First-principles data

interstitial O in the subsurface of Si/Ti-terminated Ti5Si3(0001), most favorable subsurface site in the 2.15–4.3 Å depth range for the most weakly adsorbed atom at a coverage of 10.4 O atoms per nm² (5 per supercell), the rest left on the surface by r2SCAN+rVV10 on rescaled rev-vdW-DF2 geometries (remark: the same calculation in rev-vdW-DF2 missed its lab check on pure metals; the slab may have a lower magnetic state; reference state: metastable, as a structure with one of the layer's atoms under the surface lies lower) => E − E(O on surface) -2.26 eV
subsurface O_i in NiAl(100) (Al termination), 1.5 oxygen atoms per nm², in the most stable of the sites lying 2.15 to 4.3 Å under the surface by rev-vdW-DF2 (remark: this method missed its lab check on pure metals) => E − E(O on surface) 3.04 eV